{"formula": "rock-salt AgCl", "case": "+3% shear deformation between [001] and [110]", "xc": "HSE06@PBE", "computed smallest direct gap [eV]": 4.124, "experiment": "unstrained AgCl (Fm-3m): smallest direct gap 5.15 eV (single crystal, direct transition at zone centre)"}